At the SevenNet-l3i5 (machine-learned potential) level, ZnGeP2 (space group Pmn21) shows a relative energy vs. I4̄2d ordering of 41.04 meV atom⁻¹.

According to rev-vdW-DF2, CuAsN₂ (space group P1, #1) (remark: doubtful: it includes the strain energy of another functional's geometry) has a relative energy vs. I4̄2d ordering of 135.0 meV atom⁻¹.

According to rigid-ion Morse (force field), LiAlO₂ (space group Aem2, #39) has a relative energy vs. I4̄2d ordering of 62.08 meV atom⁻¹.

According to HSE06 hybrid DFT, ordered In₀.₅Al₀.₅Bi (space group Cm, #8) (remark: doubtful: it includes the strain energy of another functional's geometry) has a relative energy vs. I4̄2d ordering of 10.96 meV atom⁻¹.

At the PET-OMat-S (machine-learned potential) level, CdSiAs₂ (space group Cm, #8) shows a relative energy vs. I4̄2d ordering of 154.4 meV atom⁻¹.

At the SOGGA level, NiGaSe₂ (space group Amm2, #38) (remark: doubtful: it includes the strain energy of another functional's geometry) shows a relative energy vs. I4̄2d ordering of 11.10 meV atom⁻¹.

At the r2SCANh level, Hf2RuPdP2 (space group Ama2) (remark: doubtful: it includes the strain energy of another functional's geometry) shows a relative energy vs. I4̄2d ordering of 5.736 meV atom⁻¹.

According to r2SCAN0, ZnSnAs₂ (space group Ama2, #40) (remark: doubtful: it includes the strain energy of another functional's geometry) has a relative energy vs. I4̄2d ordering of 31.20 meV atom⁻¹.

At the HSE06 hybrid DFT level, AgInTe₂ (space group Pmn2₁, #31) (remark: doubtful: it includes the strain energy of another functional's geometry) shows a relative energy vs. I4̄2d ordering of 60.74 meV atom⁻¹.

At the r2SCAN meta-GGA level, ordered AlP₀.₅Sb₀.₅ (space group Fdd2, #43) (atomic ordering with I4̄ symmetry) shows a relative energy vs. I4̄2d ordering of 0.000 meV atom⁻¹.

At the HSE06 hybrid DFT level, CdSnAs2 (space group Pmn21) (remark: doubtful: it includes the strain energy of another functional's geometry) shows a relative energy vs. I4̄2d ordering of 53.98 meV atom⁻¹.

At the PET-OMat-S (machine-learned potential) level, CdSnSb2 (space group Pmm2) shows a relative energy vs. I4̄2d ordering of 10.22 meV atom⁻¹.

At the PBEsol0 level, CuAlSe₂ (space group R3m, #160) (remark: doubtful: it includes the strain energy of another functional's geometry) shows a relative energy vs. I4̄2d ordering of 107.4 meV atom⁻¹.